r2SCAN meta-GGA predicts that a Mn2Ni5Ge(001) slab in P4/mmm, #123 has a work function Φ of 4.08 eV. r2SCAN meta-GGA predicts that the (041) facet of MgNi2O3(O2) in Cmcm, #63 has a work function Φ of 4.86 eV. r2SCAN+rVV10 gives the (10-11) surface of Ca3Pd2 in R-3 a work function Φ of 2.98 eV. r2SCAN meta-GGA predicts that a TaIr3Al2(102) slab in P4/mmm, #123 has a work function Φ of 4.69 eV. GGA-PBEsol gives a Zr7N8(1-12) slab in P-1, #2 a work function Φ of 2.56 eV. r2SCAN meta-GGA gives a Hf3Al2N(110) slab in P4132, #213 a work function Φ of 3.89 eV. r2SCAN meta-GGA gives a Zr4Nb3N8(-212) slab in P-1, #2 a work function Φ of 2.43 eV. GGA-PBEsol gives a Zr3N2(11-26) slab in R-3c, #167 a work function Φ of 3.04 eV. r2SCAN meta-GGA predicts that a Mg3RhIn(023) slab in Cmcm, #63 has a work function Φ of 3.51 eV. r2SCAN meta-GGA predicts that the (111) surface of Re2FeGe in I-4m2 has a work function Φ of 4.57 eV. r2SCAN meta-GGA gives the (10-11) surface of ScPt2B in P6222 a work function Φ of 3.61 eV. r2SCAN meta-GGA predicts that a BaSnP(210) slab in P4/nmm, #129 has a work function Φ of 3.22 eV. r2SCAN meta-GGA gives a La2Pd5Cu5(101) slab in Pmmm, #47 a work function Φ of 3.65 eV. GGA-PBEsol gives a Zr2CSe MAX phase(10-12) slab in P63/mmc, #194 a work function Φ of 3.22 eV. GGA-PBEsol predicts that the (20-1) surface of La3CoGe3 in C2/m (no spin) has a work function Φ of 2.23 eV. r2SCAN meta-GGA gives a SrCu2As2(001) slab in I4/mmm, #139 a work function Φ of 2.19 eV. r2SCAN meta-GGA predicts that a NiCuBi2(01-12) slab in P-3m1, #164 (NM calculation) has a work function Φ of 4.31 eV. r2SCAN meta-GGA predicts that the (30-1) surface of Ni5Ge3 in C2/c (no spin) has a work function Φ of 4.91 eV. RPBE predicts that the (30-31) surface of CeCo3Cu2 in P6/mmm has a work function Φ of 3.47 eV. r2SCAN+D4 gives a HfTa2Te6(0001) slab in P-31m, #162 a work function Φ of 4.57 eV. r2SCAN meta-GGA gives a Rh2Si(210) slab in Pnma, #62 a work function Φ of 4.88 eV. r2SCAN meta-GGA predicts that a PdAu(011) slab in Pmma, #51 has a work function Φ of 5.33 eV. r2SCAN+rVV10 predicts that the (021) surface of NbPt3 in Pmmn has a work function Φ of 5.13 eV. r2SCAN meta-GGA predicts that a Hf5Si3N(10-10) slab in P63/mcm, #193 has a work function Φ of 4.37 eV. r2SCAN+rVV10 predicts that a Ca3Ni2Al9(001) slab in Immm, #71 (NM calculation) has a work function Φ of 3.32 eV. r2SCAN+rVV10 gives a Zr3Ge(110) slab in P42/n, #86 a work function Φ of 3.45 eV. r2SCAN meta-GGA gives a MoPd2(013) slab in Immm, #71 a work function Φ of 4.76 eV. r2SCAN meta-GGA gives a MgAg6Zn6(4-3-11) slab in R-3, #148 a work function Φ of 4.24 eV. r2SCAN meta-GGA gives a Ti4ZnN2(130) slab in Cmcm, #63 a work function Φ of 3.80 eV. GGA-PBEsol predicts that an orthorhombic ruthenium diboride(110) slab has a work function Φ of 5.39 eV. r2SCAN meta-GGA predicts that a ScGeO(102) slab in P4/nmm, #129 has a work function Φ of 3.88 eV. r2SCAN meta-GGA gives the (210) surface of TcSi in P213 a work function Φ of 4.41 eV.